DFT results

## (0001) Mg4In3 surface (space group P63/m, No. 176), 7.9 Å film
r2SCAN meta-GGA results
electron work function: 3.8 eV

## ZrTiAs2Se2 (space group Imm2, No. 44)
r2SCAN meta-GGA results
DOS within ~0.4 eV of EF: 0.221 states/eV per atom

## Ti6In2N, (111) thin film, about 10 Å thick (on the ordered crystal's own axes)
PBEsol+DMFT results
theoretical Eg: 0.0 eV

## (100) Na2BaSiSe4 surface (space group I-42m, No. 121), 3.7 Å film
HSE12s results
ionization energy: 6.1 eV

## (110) MgY5Sc4 surface (space group P4/mmm, No. 123), 4.9 Å film
DFT (PBEsol) results
surface energy: 1.1 J/m^2

## Cd4ZnSe2Te3 (space group R3m, No. 160)
r2SCAN meta-GGA results
formation energy per atom: -0.6 eV per atom

## MoNi5 (space group Cmmm, No. 65), Pt at the Ni position (Pt_Ni) (site 3 of 3), 1 in 30
r2SCAN meta-GGA results
energy of substitution: -0.5 eV

## Ge3N4 (space group P31c), Cu substituting for Ge (site 2 of 2), 1 in 12
DFT (PBEsol) results
remark: doubtful: the moment doesn't fit the electron count, so bands are partly filled on this k-mesh
total spin magnetic moment of the cell: 2.5 μB
highest spin moment of any atom: 0.682 μB

## Sn2Pt2SSe7 (space group Cm, No. 8), 2D sheet, 2 layers
r2SCAN+rVV10 results
average distance from each atom to its closest neighbor: 2.513 angstrom
distance between the outermost atomic planes: 8.822 angstrom
mean layer spacing: 5.802 angstrom

## Fe25Ir2 (space group I4/mmm, No. 139), middle pair
HISS results
DOS within ~0.4 eV of EF: 0.492 states/eV per atom

## MgZn2S3 (space group Cmc21), (100) surface, 11.6 Å film
HISS results
theoretical Eg: 4.6 eV

## ReAl12 (space group Im-3), (001) surface, 3.7 Å film
r2SCAN meta-GGA results
DOS within ~0.2 eV of EF: 0.529 states/eV per atom